Relaxed structures from a DFT study of interstitial H in amorphous In-Sn-Zn oxide (In:Sn:Zn = 1:1:1)

They can include metastable forms and reference structures, such as a clean host or a free molecule. Learned potentials proposed many of the starting structures, and made any amorphous part.

A periodic cell (HIn20O90Sn20Zn20, charge +1), relaxed in r2SCAN:
151
Lattice="12.3231 0 0 0 12.3231 0 0 0 12.3231" pbc="T T T"
O 0.795 10.568 0.121
O 10.402 10.795 0.069
Zn 8.692 11.79 0.326
Zn 2.561 11.34 0.41
In 5.417 5.187 0.551
Zn 10.461 2.033 0.665
O 7.624 4.862 0.739
O 5.381 3.107 0.772
O 2.225 1.142 0.911
In 7.387 2.747 1.084
O 10.541 5.68 1.076
O 5.655 7.326 1.059
O 8.595 8.31 1.126
O 2.499 8.415 1.078
O 11.875 0.319 1.233
O 8.851 1.227 1.364
In 4.362 1.33 1.356
O 2.627 4.717 1.387
O 11.716 8.598 1.38
O 6.271 0.52 1.508
Sn 11.709 10.651 1.673
O 11.647 2.97 1.821
In 8.777 6.311 1.852
In 5.799 10.685 1.888
O 3.757 11.186 1.885
O 7.969 11.015 2.022
Sn 0.75 1.624 2.226
In 2.183 6.629 2.229
Zn 11.382 4.751 2.538
O 5.005 5.252 2.713
Zn 8.627 9.363 2.939
Sn 7.673 0.514 3.005
Sn 5.6 7.314 3.143
Zn 2.838 9.941 3.248
O 0.805 10.067 3.208
O 10.517 10.302 3.246
O 7.364 2.719 3.298
In 3.33 3.892 3.328
O 0.165 6.33 3.266
O 6.471 9.156 3.267
O 4.142 1.85 3.374
O 7.374 6.216 3.432
O 3.689 8.039 3.397
In 11.552 8.197 3.483
O 1.454 2.95 3.563
O 9.732 4.764 3.686
O 9.578 7.59 3.67
O 0.521 0.546 3.99
O 2.537 5.698 4.088
O 6.117 12.022 4.128
O 9.148 0.798 4.244
In 6.234 4.402 4.217
In 9.215 2.931 4.609
In 11.965 11.073 4.704
O 3.308 11.254 4.707
Sn 4.455 0.61 4.949
Zn 0.75 5.478 4.916
Sn 8.964 6.13 5.039
O 5.441 6.641 5.134
Zn 6.496 10.279 5.051
O 4.387 3.98 5.206
Sn 0.76 2.115 5.33
O 11.12 2.486 5.324
O 8.35 10.541 5.352
In 3.335 7.044 5.46
O 11.514 8.847 5.545
O 7.683 4.61 5.678
O 2.301 8.886 5.737
O 2.851 1.584 5.998
O 0.96 3.989 6.042
O 5.239 9.209 6.041
O 8.148 7.706 6.052
In 8.948 0.146 6.232
O 10.807 11.397 6.328
O 5.662 1.861 6.427
In 9.595 9.3 6.418
O 10.322 5.623 6.457
Sn 3.489 10.301 6.503
O 8.675 2.257 6.57
O 1.478 6.419 6.621
Zn 0.679 8.223 6.619
Sn 6.235 7.599 6.746
O 4.873 11.765 6.684
Sn 4.036 3.066 6.959
O 0.352 1.175 7.099
Zn 10.775 2.316 7.236
In 7.178 3.489 7.486
O 4.264 7.052 7.526
O 2.101 11.425 7.724
O 7.628 12.002 7.781
Sn 1.094 4.793 7.919
H 3.831 7.867 7.903
O 5.223 4.226 8.009
Sn 5.786 0.507 8.131
Sn 2.036 1.102 8.15
O 2.337 3.205 8.104
O 7.041 9.084 8.248
Zn 11.305 11.71 8.168
O 6.764 6.392 8.276
O 10.122 0.902 8.428
O 11.605 3.66 8.422
O 3.506 9.388 8.361
O 9.793 10.068 8.438
Sn 10.285 5.367 8.461
O 0.624 8.789 8.467
O 4.003 1.379 8.607
O 9.676 7.34 8.693
O 8.553 4.211 8.857
O 12.183 6.094 8.932
O 6.725 1.971 9.199
Zn 11.09 8.711 9.247
Zn 5.234 9.427 9.177
Sn 8.019 10.733 9.312
O 2.481 5.609 9.403
In 4.797 5.818 9.423
Zn 1.462 7.237 9.355
Sn 7.844 7.626 9.444
Sn 1.881 10.222 9.387
O 5.902 11.234 9.518
O 12.289 10.979 9.663
In 8.832 1.594 9.884
O 1.158 1.217 10.01
Zn 12.104 2.729 10.137
O 5.344 7.847 10.251
O 10.051 5.092 10.513
Zn 5.276 2.69 10.706
O 6.051 4.559 10.724
O 2.14 8.573 10.677
O 8.229 9.232 10.705
O 2.949 11.23 10.787
O 8.403 12.061 10.754
Sn 8.089 4.714 10.929
O 3.384 3.294 11.004
Zn 2.712 1.501 11.139
O 10.835 1.585 11.133
O 11.421 8.09 11.1
O 7.828 6.692 11.165
Zn 4.937 11.459 11.183
O 0.488 4.091 11.282
In 11.875 12.116 11.311
O 8.352 2.819 11.49
O 4.578 0.954 11.577
Sn 2.313 4.815 11.63
In 11.549 5.789 11.632
O 3.921 6.057 11.619
In 4.1 8.174 11.971
Zn 9.887 8.871 12.109
Sn 0.813 8.484 12.235
O 1.083 6.464 12.315
Zn 7.023 8.372 12.256
O 5.516 9.867 12.257

A periodic cell (HIn20O90Sn20Zn20, charge +1), relaxed in HSE06:
151
Lattice="12.3231 0 0 0 12.3231 0 0 0 12.3231" pbc="T T T"
O 0.781 10.546 0.134
O 10.4 10.792 0.1
Zn 8.675 11.772 0.333
Zn 2.554 11.327 0.431
In 5.426 5.19 0.539
Zn 10.512 1.942 0.74
O 5.451 3.106 0.743
O 7.635 4.911 0.694
O 2.246 1.122 0.961
In 7.458 2.826 1.068
O 10.536 5.651 1.09
O 5.642 7.318 1.06
O 2.464 8.347 1.066
O 8.576 8.296 1.102
O 11.899 0.286 1.285
O 8.81 1.234 1.339
In 4.383 1.378 1.346
O 2.562 4.719 1.42
O 11.729 8.582 1.4
O 6.212 0.452 1.521
Sn 11.718 10.621 1.688
In 8.783 6.323 1.849
O 11.678 2.931 1.87
In 5.777 10.649 1.852
O 3.738 11.081 1.896
O 7.945 11.021 2.026
Sn 0.777 1.592 2.269
In 2.188 6.622 2.265
Zn 11.377 4.732 2.555
O 5.001 5.234 2.701
Zn 8.615 9.36 2.909
Sn 7.622 0.53 2.976
Sn 5.593 7.303 3.131
O 6.448 9.15 3.249
O 0.781 10.072 3.234
O 10.508 10.282 3.24
O 7.364 2.73 3.257
O 0.173 6.34 3.281
Zn 2.824 9.944 3.296
O 4.157 1.855 3.369
In 3.324 3.893 3.355
O 7.367 6.208 3.415
O 3.684 8.014 3.392
In 11.538 8.189 3.499
O 1.48 2.916 3.597
O 9.725 4.738 3.702
O 9.576 7.559 3.66
O 0.525 0.54 4.027
O 2.547 5.693 4.114
O 9.095 0.804 4.215
In 6.24 4.393 4.194
O 6.138 12.07 4.18
In 9.219 2.913 4.615
In 11.921 11.085 4.698
O 3.33 11.27 4.733
Zn 0.757 5.495 4.94
Sn 4.461 0.626 4.96
Sn 8.953 6.112 5.034
Zn 6.493 10.289 5.021
O 5.438 6.668 5.12
O 4.418 3.966 5.199
O 11.114 2.451 5.331
Sn 0.755 2.12 5.351
O 8.351 10.519 5.366
In 3.338 7.06 5.459
O 11.502 8.858 5.553
O 7.678 4.593 5.657
O 2.33 8.908 5.739
O 2.878 1.602 6.003
O 8.147 7.693 6.046
O 0.918 3.993 6.058
O 5.256 9.234 6.058
In 8.913 0.129 6.187
O 10.787 11.438 6.322
O 5.679 1.868 6.437
O 10.305 5.622 6.444
In 9.589 9.289 6.427
Sn 3.506 10.322 6.522
O 8.68 2.236 6.565
O 1.491 6.429 6.618
Zn 0.7 8.246 6.619
Sn 6.231 7.614 6.725
O 4.874 11.79 6.701
Sn 4.07 3.073 6.959
O 0.387 1.188 7.108
Zn 10.775 2.321 7.247
In 7.198 3.48 7.478
O 4.264 7.075 7.503
O 2.131 11.446 7.747
O 7.648 12.02 7.786
Sn 1.115 4.8 7.918
H 3.841 7.884 7.889
O 5.251 4.24 7.995
Sn 5.803 0.52 8.131
Sn 2.07 1.121 8.144
O 2.365 3.225 8.071
Zn 11.291 11.742 8.169
O 6.749 6.448 8.265
O 7.054 9.1 8.252
O 11.608 3.675 8.435
Sn 10.312 5.383 8.439
O 3.51 9.407 8.364
O 9.788 10.079 8.427
O 10.161 0.953 8.501
O 0.646 8.804 8.467
O 4.029 1.405 8.601
O 9.717 7.364 8.634
O 8.541 4.3 8.816
O 12.202 6.097 8.895
O 6.755 1.972 9.19
Zn 11.118 8.742 9.248
Zn 5.243 9.415 9.186
Sn 8.015 10.733 9.297
O 2.496 5.609 9.394
In 4.794 5.832 9.408
Zn 1.467 7.237 9.376
Sn 7.907 7.639 9.382
Sn 1.887 10.233 9.391
O 5.909 11.241 9.507
O 12.296 10.988 9.662
In 8.828 1.566 9.92
O 1.189 1.225 9.981
Zn 12.107 2.689 10.137
O 5.249 7.832 10.251
O 10.026 5.178 10.484
Zn 5.263 2.702 10.73
O 6.037 4.571 10.705
O 2.117 8.595 10.687
O 8.242 9.227 10.672
O 2.935 11.232 10.802
O 8.401 12.036 10.753
Sn 8.07 4.74 10.864
O 3.366 3.288 11.071
O 7.781 6.707 11.087
O 11.406 8.112 11.104
Zn 2.702 1.491 11.153
O 10.863 1.541 11.192
Zn 4.923 11.459 11.165
O 0.482 4.067 11.284
In 11.853 12.064 11.328
O 8.365 2.867 11.448
O 4.571 0.953 11.586
In 11.532 5.735 11.648
Sn 2.293 4.808 11.662
O 3.899 6.03 11.663
In 4.067 8.148 11.978
Zn 9.866 8.878 12.088
O 1.053 6.452 12.226
Zn 7.002 8.336 12.207
Sn 0.789 8.463 12.23
O 5.501 9.842 12.231

A periodic cell (In20O90Sn20Zn20), relaxed in r2SCAN:
150
Lattice="12.3231 0 0 0 12.3231 0 0 0 12.3231" pbc="T T T"
O 0.799 10.565 0.117
O 10.406 10.8 0.068
Zn 8.693 11.792 0.308
Zn 2.562 11.34 0.419
In 5.428 5.192 0.523
Zn 10.461 2.033 0.662
O 7.635 4.842 0.732
O 5.376 3.115 0.769
O 2.225 1.145 0.902
O 5.669 7.323 1.046
In 7.377 2.733 1.079
O 10.574 5.7 1.053
O 8.6 8.318 1.123
O 2.505 8.414 1.057
O 11.883 0.32 1.227
In 4.358 1.339 1.339
O 8.855 1.222 1.358
O 2.619 4.761 1.4
O 11.738 8.597 1.377
O 6.271 0.533 1.508
Sn 11.718 10.647 1.666
O 11.646 2.973 1.818
In 8.795 6.309 1.817
In 5.794 10.688 1.882
O 3.755 11.195 1.892
O 7.967 11.017 2.004
Sn 0.755 1.633 2.213
In 2.25 6.67 2.287
Zn 11.409 4.771 2.52
O 5.011 5.247 2.69
Zn 8.632 9.365 2.931
Sn 7.673 0.508 2.999
Sn 5.609 7.318 3.132
O 6.485 9.157 3.249
O 0.81 10.071 3.213
O 10.523 10.309 3.238
O 7.367 2.715 3.293
In 3.337 3.909 3.332
O 0.203 6.339 3.272
Zn 2.852 9.923 3.261
O 4.129 1.841 3.366
O 7.401 6.21 3.396
O 3.708 8.051 3.368
O 1.456 2.972 3.547
In 11.569 8.2 3.479
O 9.755 4.766 3.67
O 9.597 7.595 3.664
O 0.52 0.563 3.979
O 2.583 5.724 4.15
O 6.118 12.001 4.116
O 9.155 0.79 4.231
In 6.24 4.425 4.207
In 9.213 2.933 4.594
In 11.968 11.084 4.701
O 3.301 11.231 4.712
Sn 4.449 0.587 4.939
Zn 0.782 5.508 4.934
Sn 8.972 6.128 5.019
O 5.483 6.615 5.076
Zn 6.498 10.247 5.052
O 4.406 3.965 5.205
Sn 0.758 2.141 5.311
O 11.118 2.513 5.308
O 8.357 10.523 5.329
O 11.512 8.847 5.545
In 3.389 6.988 5.625
O 7.706 4.59 5.66
O 2.318 8.846 5.712
O 2.847 1.581 5.981
O 0.973 4.003 6.043
O 8.133 7.687 6.037
O 5.256 9.179 6.039
In 8.942 0.127 6.217
O 10.807 11.398 6.323
O 5.657 1.825 6.411
In 9.577 9.271 6.414
O 10.319 5.623 6.456
Sn 3.5 10.252 6.507
O 8.674 2.232 6.55
Zn 0.692 8.243 6.607
O 1.463 6.42 6.675
O 4.864 11.743 6.67
Sn 6.217 7.52 6.768
Sn 4.046 3.042 6.95
O 0.338 1.21 7.069
Zn 10.785 2.296 7.224
In 7.194 3.466 7.475
O 4.399 6.968 7.516
O 2.03 11.43 7.673
O 7.624 11.976 7.764
Sn 1.093 4.781 7.942
O 5.253 4.148 8.03
Sn 5.774 0.471 8.123
Sn 2.018 1.091 8.117
O 2.347 3.194 8.095
O 7.063 9.049 8.245
Zn 11.257 11.66 8.183
O 6.88 6.316 8.292
O 10.124 0.891 8.421
O 11.615 3.65 8.415
O 3.488 9.483 8.388
O 9.788 10.05 8.429
Sn 10.291 5.354 8.459
O 0.633 8.79 8.463
O 3.988 1.343 8.599
O 9.686 7.325 8.704
O 8.598 4.109 8.859
O 12.185 6.086 8.972
Zn 5.212 9.317 9.09
O 6.715 1.933 9.19
Zn 11.107 8.671 9.232
In 4.813 5.847 9.33
Zn 1.563 7.261 9.274
Sn 7.995 10.708 9.304
O 2.484 5.589 9.4
Sn 1.879 10.257 9.376
Sn 7.847 7.607 9.47
O 5.888 11.18 9.49
O 12.275 10.969 9.67
In 8.824 1.593 9.864
O 1.149 1.217 9.986
Zn 12.108 2.726 10.138
O 5.455 7.831 10.279
O 10.059 5.048 10.506
Zn 5.275 2.7 10.674
O 6.056 4.572 10.704
O 2.169 8.6 10.663
O 8.239 9.229 10.715
O 8.4 12.05 10.733
O 2.913 11.302 10.789
Sn 8.092 4.693 10.919
O 3.381 3.28 11.025
Zn 2.733 1.469 11.093
O 10.832 1.583 11.13
O 11.419 8.102 11.1
Zn 4.92 11.445 11.141
O 7.907 6.676 11.195
O 0.498 4.073 11.292
In 11.883 12.121 11.309
O 8.332 2.795 11.484
O 4.606 0.95 11.563
Sn 2.32 4.825 11.623
In 11.565 5.796 11.583
O 3.93 6.063 11.595
In 4.113 8.168 11.949
Zn 9.886 8.877 12.097
O 1.094 6.468 12.247
Zn 7.023 8.373 12.245
Sn 0.826 8.477 12.214
O 5.499 9.874 12.254

A periodic cell (HIn20O90Sn20Zn20, charge -1), relaxed in r2SCAN:
151
Lattice="12.3231 0 0 0 12.3231 0 0 0 12.3231" pbc="T T T"
O 1.076 6.463 0.038
O 10.364 10.804 0.02
Zn 7.044 8.444 0.097
Zn 2.513 11.36 0.393
Zn 8.678 11.843 0.379
Zn 10.287 2.153 0.57
In 5.311 5.175 0.596
O 7.517 4.775 0.836
O 2.154 1.209 0.905
In 7.216 2.654 1.121
O 5.218 3.165 1.088
O 10.501 5.771 1.11
O 5.657 7.345 1.096
O 2.505 8.45 1.07
O 11.857 0.327 1.163
O 2.718 4.815 1.345
O 8.664 8.323 1.267
O 11.785 8.605 1.324
In 4.263 1.315 1.405
O 8.818 1.255 1.466
O 6.222 0.593 1.579
Sn 11.732 10.656 1.58
O 11.534 3.002 1.764
In 8.66 6.268 1.794
In 5.751 10.738 1.934
O 3.72 11.301 1.871
O 7.913 11.053 2.039
Sn 0.646 1.673 2.194
In 2.191 6.687 2.237
Zn 11.321 4.766 2.544
O 4.98 5.339 2.778
Zn 8.611 9.466 3.018
Sn 7.639 0.52 3.073
O 0.859 10.238 3.054
Sn 5.573 7.356 3.197
Zn 2.831 9.969 3.232
O 10.541 10.308 3.156
In 3.285 3.924 3.289
O 0.137 6.305 3.25
O 6.42 9.195 3.278
O 4.024 1.853 3.426
O 7.308 2.715 3.372
O 3.664 8.082 3.398
In 11.533 8.174 3.366
O 1.36 3.042 3.522
O 7.389 6.278 3.46
O 9.676 4.803 3.707
O 0.474 0.636 3.976
O 2.512 5.744 4.099
O 9.614 7.77 4.065
In 6.167 4.397 4.224
O 6.063 12.004 4.156
O 9.119 0.805 4.296
In 9.164 2.943 4.63
In 11.989 11.097 4.611
O 3.246 11.254 4.716
Zn 0.74 5.515 4.926
Sn 4.385 0.611 4.967
Sn 8.861 6.104 5.098
Zn 6.489 10.255 5.111
O 4.3 4.041 5.214
O 5.429 6.663 5.17
O 8.381 10.472 5.158
Sn 0.713 2.185 5.332
O 11.08 2.548 5.339
O 11.741 8.964 5.329
In 3.346 7.003 5.553
O 7.59 4.571 5.696
O 2.337 8.863 5.739
O 2.761 1.62 6.019
In 9.646 9.087 5.996
O 0.912 4.047 6.082
O 8.022 7.625 6.135
O 5.218 9.22 6.084
O 10.822 11.476 6.229
In 8.946 0.107 6.264
O 5.566 1.881 6.389
O 10.169 5.566 6.545
Sn 3.473 10.28 6.523
O 8.663 2.27 6.597
Zn 0.673 8.344 6.617
O 1.428 6.473 6.662
O 4.757 11.803 6.692
Sn 3.963 3.105 6.946
Sn 6.134 7.558 6.894
O 0.303 1.205 7.121
Zn 10.703 2.318 7.255
In 7.14 3.457 7.504
O 4.213 6.966 7.606
O 7.478 11.962 7.605
O 2.056 11.472 7.72
O 10.558 9.321 7.866
Sn 1.019 4.896 7.986
Zn 11.521 11.835 7.979
Sn 5.741 0.498 8.102
O 2.28 3.264 8.116
O 5.192 4.117 8.092
Sn 2.007 1.15 8.167
O 6.959 8.959 8.266
O 10.055 0.812 8.404
O 11.571 3.643 8.441
O 6.75 6.263 8.396
O 3.524 9.496 8.435
H 9.878 9.749 8.437
Sn 10.148 5.255 8.546
O 0.943 8.695 8.489
O 3.978 1.418 8.635
Zn 2.554 7.543 8.73
O 11.987 6.119 8.916
O 8.525 3.984 8.974
O 9.501 7.115 9.003
Zn 11.423 8.039 9.105
O 6.689 1.942 9.177
Zn 5.265 9.447 9.174
O 2.418 5.682 9.409
In 4.854 5.775 9.432
Sn 1.881 10.3 9.434
Sn 8.097 10.855 9.393
O 5.909 11.269 9.525
Sn 7.682 7.614 9.623
O 12.287 11.046 9.569
In 8.81 1.651 9.89
O 1.125 1.275 10.021
Zn 12.078 2.775 10.163
O 5.459 7.869 10.296
Zn 5.177 2.662 10.482
O 10.052 4.859 10.638
O 2.329 8.649 10.703
O 6.028 4.469 10.807
O 2.932 11.403 10.786
O 8.15 9.2 10.888
O 8.18 12.235 10.902
O 3.353 3.346 10.991
Sn 8.059 4.661 11.047
O 10.783 1.609 11.088
O 11.439 8.04 11.099
Zn 2.679 1.543 11.176
Zn 4.958 11.549 11.185
In 11.805 12.129 11.234
O 0.477 4.148 11.272
O 7.823 6.62 11.343
Sn 2.296 4.915 11.548
O 4.591 1.045 11.611
O 8.355 2.772 11.628
In 11.509 5.831 11.635
O 3.951 6.104 11.555
In 4.145 8.223 11.98
Zn 9.852 8.87 12.041
Sn 0.877 8.465 12.133
O 5.478 9.941 12.305
O 0.776 10.565 12.313

A periodic cell (HIn20O90Sn20Zn20, charge -1), relaxed in HSE06:
151
Lattice="12.3231 0 0 0 12.3231 0 0 0 12.3231" pbc="T T T"
O 1.054 6.46 0.021
O 10.372 10.804 0.045
Zn 7.025 8.418 0.066
Zn 2.519 11.344 0.398
Zn 8.655 11.825 0.375
In 5.313 5.171 0.579
Zn 10.418 1.984 0.706
O 7.521 4.782 0.8
O 2.169 1.202 0.953
In 7.242 2.671 1.088
O 5.248 3.166 1.067
O 10.493 5.774 1.145
O 5.648 7.332 1.095
O 2.494 8.419 1.055
O 11.868 0.325 1.224
O 8.65 8.31 1.259
O 11.817 8.606 1.349
In 4.283 1.334 1.405
O 8.799 1.256 1.444
O 2.687 4.818 1.368
O 6.214 0.581 1.565
Sn 11.748 10.645 1.593
O 11.601 2.976 1.837
In 8.636 6.265 1.772
In 5.745 10.725 1.906
O 3.728 11.278 1.875
O 7.892 11.063 2.042
In 2.196 6.686 2.249
Sn 0.698 1.644 2.264
Zn 11.311 4.756 2.569
O 4.986 5.329 2.769
Zn 8.6 9.474 3.006
Sn 7.608 0.536 3.054
O 0.858 10.297 3.059
O 10.54 10.288 3.145
Sn 5.565 7.347 3.187
O 7.319 2.71 3.342
In 3.286 3.936 3.305
O 0.15 6.31 3.26
O 6.397 9.191 3.256
Zn 2.829 9.995 3.257
O 4.049 1.857 3.425
O 7.387 6.267 3.445
O 3.661 8.078 3.385
In 11.51 8.15 3.365
O 1.406 3.01 3.579
O 9.671 4.767 3.736
O 0.483 0.633 4.031
O 2.528 5.754 4.112
O 9.619 7.73 4.088
In 6.175 4.371 4.19
O 6.073 12.031 4.169
O 9.087 0.796 4.274
In 9.173 2.917 4.633
In 11.95 11.096 4.61
O 3.27 11.27 4.737
Zn 0.763 5.531 4.944
Sn 4.393 0.624 4.974
Sn 8.84 6.071 5.099
Zn 6.488 10.259 5.084
O 8.395 10.434 5.146
O 4.327 4.029 5.199
O 5.419 6.698 5.156
O 11.739 8.972 5.303
Sn 0.716 2.189 5.373
O 11.081 2.511 5.353
In 3.35 7.035 5.547
O 7.566 4.551 5.676
O 2.357 8.89 5.748
O 2.779 1.636 6.026
In 9.628 9.029 5.976
O 0.862 4.059 6.103
O 8.004 7.594 6.123
O 5.225 9.241 6.096
In 8.938 0.088 6.228
O 10.829 11.528 6.241
O 5.567 1.879 6.376
Sn 3.489 10.299 6.539
O 8.662 2.254 6.582
O 10.126 5.549 6.555
Zn 0.68 8.369 6.606
O 1.445 6.485 6.665
O 4.758 11.822 6.7
Sn 3.989 3.111 6.934
Sn 6.123 7.567 6.886
O 0.342 1.227 7.155
Zn 10.685 2.351 7.268
In 7.154 3.449 7.495
O 4.214 6.976 7.59
O 7.487 11.977 7.575
O 2.092 11.5 7.749
O 10.562 9.268 7.81
Sn 1.025 4.904 7.988
Zn 11.54 11.922 7.985
Sn 5.762 0.503 8.089
O 2.306 3.288 8.082
O 5.21 4.13 8.065
Sn 2.046 1.175 8.185
O 6.949 8.95 8.257
O 6.73 6.292 8.388
O 3.523 9.505 8.437
H 9.924 9.752 8.37
O 10.08 0.879 8.463
O 11.573 3.658 8.466
Sn 10.154 5.268 8.549
O 0.946 8.718 8.483
O 4.009 1.444 8.63
Zn 2.546 7.549 8.714
O 8.511 4.051 8.948
O 11.986 6.129 8.869
O 9.502 7.115 9.009
O 6.706 1.943 9.147
Zn 11.429 8.04 9.112
Zn 5.271 9.453 9.176
O 2.414 5.687 9.407
In 4.854 5.787 9.416
Sn 1.885 10.306 9.432
Sn 8.13 10.845 9.358
O 5.919 11.281 9.502
Sn 7.69 7.618 9.597
O 12.3 11.064 9.56
In 8.798 1.614 9.925
O 1.149 1.293 10.014
Zn 12.063 2.761 10.185
O 5.418 7.866 10.293
Zn 5.157 2.668 10.47
O 10.032 4.881 10.641
O 2.301 8.663 10.709
O 5.997 4.486 10.78
O 2.928 11.383 10.793
O 8.14 9.181 10.877
O 8.175 12.2 10.897
O 3.33 3.361 11.02
Sn 8.032 4.661 10.991
O 11.433 8.034 11.117
Zn 2.658 1.566 11.216
O 10.8 1.575 11.16
Zn 4.954 11.558 11.155
In 11.785 12.086 11.235
O 0.468 4.159 11.274
O 7.785 6.608 11.299
O 8.247 2.775 11.55
O 4.569 1.048 11.616
Sn 2.28 4.926 11.56
O 3.931 6.099 11.577
In 11.487 5.811 11.671
In 4.126 8.212 11.972
Zn 9.831 8.877 12.024
Sn 0.868 8.456 12.135
O 5.456 9.932 12.294
O 0.764 10.564 12.321

A periodic cell (HIn20O90Sn20Zn20, charge +1), relaxed in r2SCAN:
151
Lattice="12.3231 0 0 0 12.3231 0 0 0 12.3231" pbc="T T T"
O 0.768 10.59 0.134
O 10.381 10.83 0.075
Zn 8.659 11.806 0.304
Zn 2.541 11.342 0.437
In 5.393 5.226 0.567
Zn 10.479 2.024 0.708
O 5.375 3.127 0.722
O 7.586 4.897 0.697
O 2.215 1.156 0.929
In 7.39 2.79 1.065
O 10.533 5.693 1.051
O 5.634 7.357 1.077
O 8.555 8.333 1.12
O 2.443 8.453 1.109
O 11.861 0.342 1.248
O 8.828 1.254 1.329
In 4.351 1.348 1.358
O 2.585 4.774 1.43
O 11.675 8.619 1.382
O 6.251 0.537 1.497
Sn 11.684 10.671 1.683
In 8.765 6.333 1.812
O 11.637 2.983 1.868
In 5.784 10.7 1.908
O 3.739 11.208 1.909
O 7.957 11.031 2.004
Sn 0.744 1.635 2.245
In 2.201 6.682 2.308
Zn 11.393 4.794 2.52
O 4.992 5.239 2.711
Zn 8.612 9.382 2.945
Sn 7.66 0.53 2.973
Sn 5.598 7.332 3.155
O 0.785 10.063 3.219
O 7.369 2.727 3.274
O 0.17 6.351 3.291
O 6.47 9.171 3.279
Zn 2.823 9.916 3.258
O 10.5 10.322 3.258
O 4.16 1.869 3.379
In 3.316 3.928 3.356
O 7.381 6.202 3.4
O 3.689 8.049 3.389
In 11.538 8.214 3.49
O 1.468 2.959 3.569
O 9.736 4.767 3.667
O 9.567 7.599 3.664
O 0.53 0.55 3.999
O 6.124 12.001 4.115
O 9.164 0.78 4.186
In 6.238 4.407 4.199
O 2.549 5.732 4.161
In 9.261 2.913 4.545
In 11.962 11.077 4.714
O 3.299 11.211 4.716
Sn 4.439 0.561 4.907
Zn 0.748 5.505 4.955
Sn 8.95 6.125 5.014
O 5.476 6.642 5.09
Zn 6.489 10.242 5.072
O 4.39 3.996 5.232
Sn 0.774 2.128 5.33
O 11.144 2.51 5.307
O 8.355 10.495 5.345
In 3.368 7.011 5.605
O 11.498 8.856 5.559
O 7.676 4.596 5.673
O 2.308 8.86 5.736
O 2.841 1.552 5.953
O 0.993 3.997 6.058
O 8.123 7.676 6.059
O 5.242 9.182 6.09
In 8.939 0.1 6.167
O 10.81 11.424 6.333
O 5.687 1.866 6.409
O 10.323 5.623 6.429
O 8.727 2.204 6.495
In 9.576 9.249 6.451
Sn 3.489 10.268 6.53
Zn 0.677 8.245 6.618
O 1.449 6.427 6.683
O 4.868 11.766 6.662
Sn 6.215 7.541 6.791
Sn 4.009 2.978 6.913
O 0.353 1.213 7.103
Zn 10.789 2.305 7.221
In 7.257 3.389 7.418
H 5.071 5.146 7.361
O 4.425 6.757 7.478
O 2.077 11.453 7.728
O 7.636 12.009 7.753
O 5.239 4.3 7.865
Sn 1.098 4.794 7.95
Sn 5.791 0.501 8.11
O 2.362 3.214 8.106
Sn 2.01 1.106 8.182
Zn 11.264 11.712 8.185
O 7.054 9.095 8.269
O 11.605 3.67 8.418
Sn 10.294 5.384 8.43
O 6.844 6.396 8.364
O 3.482 9.433 8.387
O 9.781 10.1 8.441
O 10.15 0.943 8.47
O 4.007 1.414 8.541
O 0.63 8.812 8.466
O 9.737 7.397 8.615
O 8.577 4.166 8.813
O 12.185 6.089 8.983
O 6.727 2.008 9.113
Zn 5.214 9.4 9.121
Zn 1.503 7.272 9.312
Zn 11.12 8.776 9.258
Sn 7.998 10.758 9.307
O 2.474 5.621 9.447
Sn 7.94 7.669 9.438
Sn 1.884 10.246 9.398
In 4.731 6.013 9.531
O 5.882 11.246 9.498
O 12.272 10.983 9.674
In 8.823 1.63 9.879
O 1.129 1.238 10.026
Zn 12.068 2.746 10.148
O 5.315 7.935 10.341
O 9.978 5.183 10.472
O 5.971 4.606 10.666
O 2.121 8.602 10.698
O 8.248 9.27 10.713
O 8.365 12.098 10.74
Zn 5.216 2.751 10.835
O 2.919 11.278 10.812
Sn 8.018 4.749 10.857
O 3.311 3.316 11.066
O 11.386 8.126 11.102
Zn 2.66 1.516 11.188
O 10.81 1.609 11.163
O 7.797 6.727 11.152
Zn 4.914 11.479 11.164
O 0.443 4.101 11.305
In 11.847 12.131 11.313
O 8.263 2.862 11.438
O 4.553 0.98 11.567
In 11.516 5.818 11.583
Sn 2.26 4.858 11.673
O 3.879 6.106 11.671
In 4.056 8.242 12.033
Zn 9.866 8.902 12.128
Zn 6.984 8.394 12.224
Sn 0.776 8.499 12.239
O 1.04 6.487 12.299
O 5.495 9.914 12.279
